Calculated properties

## perovskite CaTiO$_{3}$ with 1 Sc and 1 Ta both substituting for Ti per 8 formula units, lowest arrangement found, stress-free, space group P1, pseudocubic axes a ≤ b ≤ c
DFT-PBEsol results
remark: the same calculation in r2SCAN+rVV10 missed its lab check; the cell is polar, so this may be a frozen ferroelectric's response
frequency of the soft mode polarized along a: 51 cm^-1
ω$_{soft}$ (E ∥ b): 51 cm^-1
soft-mode frequency along the c axis: 70 cm^-1
fraction of the a-axis ionic permittivity due to the soft mode: 0.18
b-axis soft-mode contribution normalized to the b-axis ionic dielectric constant: 0.49
relative weight of the soft mode in the phonon part of the permittivity (E ∥ c): 0.39

## beta-Si$_{3}$N$_{4}$, O at an interstitial site (O$_\text{i}$), net spin 1 μB at charge +1 and 0 μB at charge 0, in a metastable form at charge 0
DD-r²SCAN results
remark: such values missed their lab check
vertical emission energy for recombination of a conduction band electron with the defect in charge state +1: 4.43 eV
vertical electron photoionization energy of the defect in charge state 0: 6.65 eV
E$_{em}$ for hole capture at q = 0 (vertical, if radiative): 0.30 eV
vertical optical transition energy for hole ionization at q = +1: 2.52 eV